First-principles data

r2SCAN+rVV10 run on InSn2Bi (P4/mmm) finished: permittivity at 633 nm (ε1) = -29, permittivity at 633 nm (ε2) = 25
DFT-r2SCAN run on V2NiRh3 (Cmmm, #65) finished: absorption of a small sphere in water (400 to 700 nm) = 7.1 μm²/μm³, absorption of a small sphere in water (700 to 1350 nm) = 2.2 μm²/μm³